Simulation summary

| compound | symmetry | functional | calculated density [g/cm³] | decomposition energy (negative if stable) [meV atom⁻¹] | cohesive energy (E_coh) [eV per atom] | density of states at the Fermi level [per eV per atom] | lab value |
|---|---|---|---|---|---|---|---|
| Bi2Ni3S2 | No. 199 | DFT (r2SCAN) | 8.56 | -11 | 3.81 | 0.24 | Bi2Ni3S2 (parkerite, Pmc21): density = 8.4 g/cm³ |